DFT results

Q: What does mBJ give for BaSrZnTeO6 in F-43m (remark: doubtful)?
A: The orientationally averaged effective hole mass (harmonic average) is 1.408 m_e.

Q: What does DFT (PBEsol) give for Ta2NbSi in Ama2 (+1% biaxial strain in the (010) plane)?
A: The mean atomic volume is 16 Å^3/atom.

Task: estimate the hybrid DFT (HSE06) result for KAu2PSe4 in I222 (at 3 GPa).
Answer: computed energy gap 1.2 eV

Q: What does PET-OMat-S (machine-learned potential) give for MgHg3Se4 in Pm-3m?
A: The mean atomic volume is 24 Å^3/atom.

Task: estimate the hybrid DFT (HSE06) result for ScZrRh2 in Fm-3m.
Answer: computed energy gap 0.0 eV

Task: estimate the r²SCAN+SOC result for Ta2NbV2N5 in P3m1.
Answer: formation enthalpy -1.3 eV per atom

Q: What does DFT (LDA) give for Al5N4As in I-4m2?
A: The formation enthalpy is -1.3 eV per atom.

Task: estimate the LAK result for Na4GaBr5 in I4/m.
Answer: electron band mass 0.47 m_e

Q: What does rev-vdW-DF2 give for Zr2S3Se in P3m1?
A: The computed energy gap is 0.0 eV.

Q: What does DFT (r2SCAN) give for Cs2Rb2OIBr in I4mm?
A: The mean atomic volume is 41 Å^3/atom.

Task: estimate the AM05 result for Pb2Zn2S3Se in R-3m.
Answer: density of states N(E) averaged over approximately EF ± 0.2 eV 0.038 states/eV per atom

Q: What does r²SCAN-L give for BaPbBO3Br in P3 (-1.2% biaxial strain in the (0001) plane)?
A: The mean atomic volume is 23 Å^3/atom.